Q: What does SevenNet-l3i5 (machine-learned potential) give for the Vac_Ta^{0} defect in TaRuGe (P-6m2) (36-atom cell, from the pure elements)?
A: The formation energy E_f is 1.2 eV.

Task: estimate the optB88-vdW result for a (100)-oriented surface of KGaPo2 (I4/mcm) (8.7 Å film).
Answer: calculated direct gap Eg,dir 1.155 eV